DFT results

formula	symmetry	case	theory	result
Co<sub>3</sub>Ge<sub>2</sub> (0001) surface	No. 166	terminated by 3 Co, with Ge beneath and, on the other side, terminated by 2 Ge, with 3 Co beneath	r2SCAN	mean specific surface energy 1.37 J m-2; isotropic part of the mean tensile surface stress 1.8 N/m
GeVO4	I41md	(310) surface, ending in 2 O over GeV, from the bulk band edges	r2SCAN+U	E<sub>vac</sub> − E<sub>VBM</sub> 7.12 eV
Ni<sub>3</sub>(O<sub>2</sub>)<sub>4</sub>	No. 148	-	r2SCAN	saturation magnetization 0.13 T; spin polarization at the Fermi level 38 %
Rh<sub>2</sub>CuGe (100) surface	No. 225	terminated by 2 Rh, with CuGe beneath	r2SCAN	vacuum work function 4.42 eV